Simulation summary

Crystal & Space group & Case & Method & Remark & Result \\
\hline
Ag2InGaTe4 & I-4 & - & PET-OMat-S (machine-learned potential) & - & softest optical mode frequency at q = 0 (negative if unstable) 28.91 1/cm \\
orthorhombic CuMgCsSe$_{2}$ & Cmme & - & DFT (PBEsol) & - & effective mass of electrons 0.37 m_0 \\
orthorhombic Sn$_{2}$HfSiO$_{8}$ & Cmm2 & - & HSE06+BSE & - & index of refraction n at a wavelength of 589 nm accounting for electron-hole attraction 2.007 \\
trigonal In$_{4}$SnTe$_{7}$ & P-3m1 & - & rVV10 & without LO-TO splitting & highest-frequency Γ mode without LO–TO splitting 137 1/cm \\
CaMgAl4 & F-43m & - & DFT (PBEsol) & - & resistivity ρ at 300 K 12 μΩ-cm \\
trigonal ZrGe$_{5}$O$_{3}$ & P31m & - & DFT (r2SCAN) & - & softest optical mode frequency at q = 0 (negative if unstable) -40.10 1/cm \\
tetragonal PbSnZn$_{2}$Sb$_{4}$ & I-4 & - & DFT (PBEsol) & - & N(E) within ~0.2 eV of E$_{F}$ 0.091 states/eV per atom \\
trigonal MgCsSbBr$_{6}$ & P312 & - & DFT-LDA & - & average volume per atom 36 Å3/atom \\
trigonal SnGeSi$_{4}$ & P3m1 & external pressure of 2 GPa & DFT (r2SCAN) & - & length of lattice vector a 3.969 Å; lattice parameter c 9.773 Å; ρ 3.782 g/cc; mean distance to the closest neighbouring atom 2.393 Å; d$_{min}$(Ge–first shell) 2.394 Å; longest Ge–neighbour distance in the first coordination sphere 2.417 Å \\
monoclinic ordered AlP$_{0.625}$Sb$_{0.375}$ & Pm & - & hybrid DFT (HSE06) & without LO-TO splitting & highest-frequency Γ mode without LO–TO splitting 452 1/cm \\
tetragonal MgKSb & P4/nmm & - & DFT (PBEsol) & - & calculated minimum direct energy gap 1.334 eV \\
BaAu2SnO2Se2 & C2 & - & hybrid DFT (HSE06) & - & average volume per atom 28 Å3/atom \\
rhombohedral YLaO$_{3}$ & R-3 & - & DD-PBE0 & - & calculated band gap 6.0 eV \\
rhombohedral SnLa$_{2}$SrO$_{6}$ & R-3 & -3% strain applied along the [11-20] axis & hybrid DFT (HSE06) & - & calculated band gap 5.4 eV \\
CaMgZnAl & F-43m & at 1.5 GPa & HISS+SOC & - & N(E) within ~0.2 eV of E$_{F}$ 0.257 states/eV per atom; Fermi-surface average of v$_{F}$ 10.89 10⁵ m/s \\
orthorhombic RhIrPb$_{2}$N$_{2}$ & Pmmm & - & HISS & - & calculated band gap 0.0 eV \\
tetragonal InAuSb & P4/nmm & - & MACE-MPA-0 (machine-learned potential) & - & softest optical mode frequency at q = 0 (negative if unstable) 36.42 1/cm \\
cubic ordered K$_{0.5}$Li$_{1.5}$O & Pn-3m & - & MACE-MPA-0 (machine-learned potential) & - & ΔE$_{f}$ -1.3 eV/atom \\
rhombohedral ZnAg$_{2}$Sr & R-3m & - & DFT (PBEsol) & - & softest optical mode frequency at q = 0 (negative if unstable) 61.38 1/cm; basal-plane resistivity due to electron-phonon scattering at 300 K 8.461 μΩ-cm; phonon-limited resistivity along the c axis at 300 K 30.97 μΩ-cm; electron-phonon interaction constant lambda 0.395; electron mean free path (EMFP) at 300 K 11.37 nm \\
rhombohedral In$_{4}$HgAs$_{4}$S & R3m & - & hybrid DFT (HSE06) & - & calculated minimum direct energy gap 0.334 eV \\
triclinic Ag2PbS3SeSi & P1 & - & rev-vdW-DF2 & - & effective mass of electrons 0.50 m_0 \\
LaAlSeS & Pm & -1.6% biaxial strain in the (001) plane & hybrid DFT (HSE06) & - & longest La–neighbour distance in the first coordination sphere 3.254 Å \\
monoclinic Ag$_{2}$Ba$_{2}$S$_{2}$Se & C2/m & - & DFT-LDA & - & calculated band gap 0.9 eV \\
orthorhombic Li$_{2}$KSb & Pmmn & - & hybrid DFT (HSE06) & - & ΔE$_{f}$ -0.7 eV/atom \\
tetragonal Ga$_{3}$P$_{2}$As & I-4m2 & - & MACE-MPA-0 (machine-learned potential) & - & average volume per atom 22 Å3/atom \\
cubic Au$_{6}$BSn$_{2}$ & Fm-3m & - & hybrid DFT (HSE06) & - & N(E) within ~0.2 eV of E$_{F}$ 0.274 states/eV per atom \\
VRu2Zn & P4/mmm & at 16 GPa & vdW-DF3-opt2 & - & calculated band gap 0.0 eV \\
rhombohedral InNaS$_{2}$ & R-3m & - & DD-r2SCANH & - & calculated minimum direct energy gap 3.527 eV \\
trigonal ReNb$_{2}$ZrS$_{8}$ & P3m1 & biaxial ε$_{∥}$ = -0.8%, (0001) plane & DFT-LDA & - & N(E) within ~0.4 eV of E$_{F}$ 0.618 states/eV per atom; maximum spin magnetic moment on a single atom 0.000 μB \\
cubic NbAlBa$_{2}$O$_{6}$ & Fm-3m & -1.2% strain applied along the [111] axis & DSH & - & calculated band gap 5.5 eV \\
monoclinic AlLu$_{3}$C$_{2}$F$_{4}$ & Cm & - & hybrid DFT (HSE06) & - & calculated band gap 2.2 eV \\
orthorhombic RhAgF$_{4}$ & Cmmm & - & PBEsol0 & - & calculated band gap 3.4 eV \\